| compound | case | functional | remark | Ta-Br distance in the transition state (breaking bond) [Å] | Br-Al distance in the transition state (forming bond) [Å] | net Bader charge on the adsorbate in the transition state [e] | zero-point correction to the forward barrier [eV] |
|---|---|---|---|---|---|---|---|
| TaBr5* + Al* → TaBr4* + AlBr* step on Al-terminated Al3Ta(110) bearing an Al precoverage of 17.2 atoms per nm² | surface cell area 1.4 nm² | rev-vdW-DF2 | the saddle has no imaginary mode on a rigid slab | 3.82 | 3.30 | -2.33 | 0.00 |